- 4H-SiC [P63mc], Pb on Si's site, 4H polytype, hexagonal (h) Si site, neutral, 1e20 defects/cm³, averaged over directions: PBEsol (partly with r²SCAN force constants) + T-matrix and Boltzmann transport (remark: the same calculation in r2SCAN missed its lab check; from a small supercell, whose images affect the defect strongly) lattice thermal conductivity κ_L at 200 K 170 W/(m·K), lattice thermal conductivity κ_L at 400 K 106 W/(m·K), lattice thermal conductivity κ_L at 600 K 77.9 W/(m·K)